DFT results

PET-OMat-S+D3(BJ) (machine-learned potential) predicts that triclinic CH2As4 in No. 1 (remark: doubtful: it relaxed to a cell whose proportions differ from the given one's by over 8%) has a shear modulus (Hill average) of 12.28 GPa, a Young's modulus (Hill average) of 29.57 GPa and a Poisson's ratio (Hill average) of 0.204.
GGA-PBEsol predicts that K4Zn4As2BiSb in I4mm has a shear modulus (Hill average) of 15.80 GPa, a Young's modulus (Hill average) of 39.43 GPa, an elastic constant C11 of 59.32 GPa, an elastic constant C12 of 16.96 GPa, an elastic constant C13 of 14.48 GPa and an elastic constant C33 of 33.52 GPa.
r²SCAN gives HfIr5Al4 in P4/mmm a lattice constant a of 2.974 Å, a lattice constant c of 16.00 Å, a density of 14.63 g/cm³, a mean distance to the nearest neighbour of 2.608 Å, a shortest distance from Hf to its first shell of neighbours of 2.847 Å and a longest distance from Hf to its first shell of neighbours of 2.974 Å.
LDA predicts that PbH3Br in Cmc21 (remark: without LO-TO splitting) has a highest zone-center phonon of 1752 cm⁻¹.
r²SCAN predicts that monoclinic Sr2RuAuZn6 in No. 12 has a density of states within about 0.2 eV of the Fermi level of 0.340 states/eV per atom.
GGA-PBEsol predicts that PdAu6In2 in C2/m has a volume of 17.6 Å³ per atom.
r²SCAN predicts that Be2STe in Pmc21 (remark: doubtful) has an electron effective mass of 0.38 electron masses.
WC gives orthorhombic Ti5Cr in No. 65 (+1.5% [001]/[010] shear strain) a density of states within about 0.2 eV of the Fermi level of 1.276 states/eV per atom.
r²SCAN predicts that monoclinic ordered Sr0.5Ca0.5LaAgTe3 in No. 6 has a computed smallest direct gap of 1.234 eV.
HSE06 gives orthorhombic TiNb11 in No. 65 a volume of 17.8 Å³ per atom.
GGA-PBEsol gives monoclinic AgFeBr2I2 in No. 5 a hole mass (harmonic mean over directions) of 0.940 m_e and a largest spin moment on one atom of 3.528 μB.
r²SCAN gives rhombohedral ordered Sc0.4In0.4Ga0.2N in No. 166 a computed smallest direct gap of 2.196 eV.
SevenNet-0+D3(BJ) (machine-learned potential) gives monoclinic ordered MgMnS1.5Se0.5 in No. 8 a formation energy of -1.00 eV per atom.
PBE0 predicts that Zn6S2SeTe3 in P3m1 has a computed smallest direct gap of 1.952 eV.
LDA (VWN) predicts that monoclinic Hg3BiI3 in No. 6 (-3% [010] uniaxial strain) has a computed band gap of 0.00 eV.
HSE06 predicts that tetragonal Pb3CdSe4 in No. 123 (ordered P4mm structure) (remark: doubtful: it includes the strain energy of another functional's geometry) has an energy relative to the P4/mmm order of -0.002 meV/atom.